Formula & Symmetry & Theory & Result \\
\hline
UB$_{2}$O$_{6}$ & C2/c, no. 15 & r2SCAN+rVV10 & rms displacement along one axis at 298 K (U) 0.079 Å; rms displacement along one axis at 298 K (B) 0.096 Å; rms displacement along one axis at 298 K (O) 0.117 Å \\
LiBa$_{4}$CuO$_{4}$(CO$_{3}$)$_{2}$ & I-42m, no. 121 & DFT (r2SCAN) & rms displacement along one axis at 298 K (Li) 0.199 Å; rms displacement along one axis at 298 K (Ba) 0.087 Å; rms displacement along one axis at 298 K (Cu) 0.076 Å; rms displacement along one axis at 298 K (C) 0.092 Å; rms displacement along one axis at 298 K (O) 0.119 Å \\
ordered CrSe$_{1.5}$S$_{0.5}$ & P3m1, no. 156 & r2SCAN+rVV10 & rms displacement along one axis at 298 K (Cr) 0.086 Å; rms displacement along one axis at 298 K (Se) 0.091 Å; rms displacement along one axis at 298 K (S) 0.092 Å \\
In2AlAs3 & I-4m2 & r2SCAN+rVV10 & rms displacement along one axis at 298 K (In) 0.106 Å; rms displacement along one axis at 298 K (Al) 0.098 Å; rms displacement along one axis at 298 K (As) 0.096 Å \\
PrTaO$_{4}$ & P2$_{1}$/c, no. 14 & DFT (r2SCAN) & rms displacement along one axis at 298 K (Pr) 0.074 Å; rms displacement along one axis at 298 K (Ta) 0.063 Å; rms displacement along one axis at 298 K (O) 0.083 Å \\
ScRh$_{3}$C & Pm-3m, no. 221 & DFT (r2SCAN) & rms displacement along one axis at 298 K (Sc) 0.077 Å; rms displacement along one axis at 298 K (Rh) 0.076 Å; rms displacement along one axis at 298 K (C) 0.070 Å \\
SrCo(SeO4)2 & R-3 & r2SCAN+U & rms displacement along one axis at 298 K (Sr) 0.126 Å; rms displacement along one axis at 298 K (Co) 0.087 Å; rms displacement along one axis at 298 K (Se) 0.081 Å; rms displacement along one axis at 298 K (O) 0.109 Å \\
Mg$_{2}$PdF$_{8}$ & C2/m, no. 12 & DFT (r2SCAN) & rms displacement along one axis at 298 K (Mg) 0.086 Å; rms displacement along one axis at 298 K (Pd) 0.075 Å; rms displacement along one axis at 298 K (F) 0.107 Å \\
Ba(BF$_{4}$)$_{2}$ & C2/m, no. 12 & DFT (r2SCAN) & rms displacement along one axis at 298 K (Ba) 0.112 Å; rms displacement along one axis at 298 K (B) 0.115 Å; rms displacement along one axis at 298 K (F) 0.157 Å \\
Ba$_{2}$Pt & R-3m, no. 166 & r2SCAN+rVV10 & rms displacement along one axis at 298 K (Ba) 0.150 Å; rms displacement along one axis at 298 K (Pt) 0.153 Å \\
Gd(SO4)Cl & P21/c & DFT (r2SCAN) & rms displacement along one axis at 298 K (Gd) 0.083 Å; rms displacement along one axis at 298 K (S) 0.076 Å; rms displacement along one axis at 298 K (Cl) 0.115 Å; rms displacement along one axis at 298 K (O) 0.111 Å \\
RbNa$_{2}$BO$_{3}$ & Pmmn, no. 59 & DFT (r2SCAN) & rms displacement along one axis at 298 K (Rb) 0.125 Å; rms displacement along one axis at 298 K (Na) 0.112 Å; rms displacement along one axis at 298 K (B) 0.092 Å; rms displacement along one axis at 298 K (O) 0.115 Å \\
Pb$_{2}$OClF & Cmme, no. 67 & DFT (r2SCAN) & rms displacement along one axis at 298 K (Pb) 0.113 Å; rms displacement along one axis at 298 K (O) 0.111 Å; rms displacement along one axis at 298 K (Cl) 0.157 Å; rms displacement along one axis at 298 K (F) 0.135 Å \\
KCo(HCO$_{2}$)$_{3}$ & C2/c, no. 15 & r2SCAN+U & rms displacement along one axis at 298 K (K) 0.140 Å; rms displacement along one axis at 298 K (Co) 0.107 Å; rms displacement along one axis at 298 K (H) 0.237 Å; rms displacement along one axis at 298 K (C) 0.129 Å; rms displacement along one axis at 298 K (O) 0.142 Å \\
C3H6LiO7P & P-1 & r2SCAN+rVV10 & rms displacement along one axis at 298 K (Li) 0.143 Å; rms displacement along one axis at 298 K (H) 0.198 Å; rms displacement along one axis at 298 K (C) 0.143 Å; rms displacement along one axis at 298 K (P) 0.115 Å; rms displacement along one axis at 298 K (O) 0.153 Å \\
MgNiTi$_{2}$O$_{6}$ & R3, no. 146 & r2SCAN+U & rms displacement along one axis at 298 K (Mg) 0.071 Å; rms displacement along one axis at 298 K (Ni) 0.065 Å; rms displacement along one axis at 298 K (Ti) 0.061 Å; rms displacement along one axis at 298 K (O) 0.070 Å \\
ordered Cs$_{2}$Te$_{0.5}$Se$_{0.5}$ & P4/mmm, no. 123 & r2SCAN+rVV10 & rms displacement along one axis at 298 K (Cs) 0.192 Å; rms displacement along one axis at 298 K (Te) 0.182 Å; rms displacement along one axis at 298 K (Se) 0.179 Å \\
CoCr$_{2}$Se$_{4}$ & C2/m, no. 12 & DFT (r2SCAN) & rms displacement along one axis at 298 K (Co) 0.106 Å; rms displacement along one axis at 298 K (Cr) 0.081 Å; rms displacement along one axis at 298 K (Se) 0.081 Å \\
Ba$_{3}$Mn$_{2}$HfO$_{9}$ & P6$_{3}$/mmc, no. 194 & r2SCAN+U & rms displacement along one axis at 298 K (Ba) 0.076 Å; rms displacement along one axis at 298 K (Mn) 0.053 Å; rms displacement along one axis at 298 K (Hf) 0.053 Å; rms displacement along one axis at 298 K (O) 0.077 Å \\
Ca2GaGeN & P21/m & DFT (r2SCAN) & rms displacement along one axis at 298 K (Ca) 0.094 Å; rms displacement along one axis at 298 K (Ga) 0.090 Å; rms displacement along one axis at 298 K (Ge) 0.095 Å; rms displacement along one axis at 298 K (N) 0.094 Å \\
Sc3Hf5N8 & R-3m & DFT (r2SCAN) & rms displacement along one axis at 298 K (Sc) 0.056 Å; rms displacement along one axis at 298 K (Hf) 0.051 Å; rms displacement along one axis at 298 K (N) 0.060 Å \\
MgMnSi2O6 & C2/c & r2SCAN+U & rms displacement along one axis at 298 K (Mg) 0.089 Å; rms displacement along one axis at 298 K (Mn) 0.078 Å; rms displacement along one axis at 298 K (Si) 0.069 Å; rms displacement along one axis at 298 K (O) 0.090 Å \\
orthorhombic Gd$_{2}$TiO$_{5}$ & - & DFT (r2SCAN) & rms displacement along one axis at 298 K (Gd) 0.065 Å; rms displacement along one axis at 298 K (Ti) 0.061 Å; rms displacement along one axis at 298 K (O) 0.081 Å \\
half-Heusler HfPdSn & - & DFT (r2SCAN) & rms displacement along one axis at 298 K (Hf) 0.066 Å; rms displacement along one axis at 298 K (Pd) 0.069 Å; rms displacement along one axis at 298 K (Sn) 0.069 Å \\
Mg2SeBr2 & R-3m & r2SCAN+rVV10 & rms displacement along one axis at 298 K (Mg) 0.116 Å; rms displacement along one axis at 298 K (Se) 0.098 Å; rms displacement along one axis at 298 K (Br) 0.113 Å \\
CoMn$_{5}$O$_{12}$ & C2/m, no. 12 & r2SCAN+U+rVV10 & rms displacement along one axis at 298 K (Co) 0.066 Å; rms displacement along one axis at 298 K (Mn) 0.067 Å; rms displacement along one axis at 298 K (O) 0.075 Å \\
CaLaGaO4 & Pnma & DFT (r2SCAN) & rms displacement along one axis at 298 K (Ca) 0.080 Å; rms displacement along one axis at 298 K (La) 0.074 Å; rms displacement along one axis at 298 K (Ga) 0.074 Å; rms displacement along one axis at 298 K (O) 0.086 Å \\
chondrodite Mg$_{5}$Si$_{2}$O$_{8}$F$_{2}$ & - & DFT (r2SCAN) & rms displacement along one axis at 298 K (Mg) 0.072 Å; rms displacement along one axis at 298 K (Si) 0.059 Å; rms displacement along one axis at 298 K (O) 0.072 Å; rms displacement along one axis at 298 K (F) 0.086 Å \\
rock-salt PbPo & - & r2SCAN+rVV10 & rms displacement along one axis at 298 K (Pb) 0.154 Å; rms displacement along one axis at 298 K (Po) 0.116 Å \\
Hg$_{2}$As$_{3}$Br & C2/c, no. 15 & r2SCAN+rVV10 & rms displacement along one axis at 298 K (Hg) 0.142 Å; rms displacement along one axis at 298 K (As) 0.107 Å; rms displacement along one axis at 298 K (Br) 0.146 Å \\
Ba2Fe2OS2F2 & I4/mmm & DFT (r2SCAN) & rms displacement along one axis at 298 K (Ba) 0.088 Å; rms displacement along one axis at 298 K (Fe) 0.099 Å; rms displacement along one axis at 298 K (O) 0.097 Å; rms displacement along one axis at 298 K (S) 0.091 Å; rms displacement along one axis at 298 K (F) 0.104 Å \\
Y2Se2S & Immm & r2SCAN+rVV10 & rms displacement along one axis at 298 K (Y) 0.090 Å; rms displacement along one axis at 298 K (Se) 0.092 Å; rms displacement along one axis at 298 K (S) 0.110 Å \\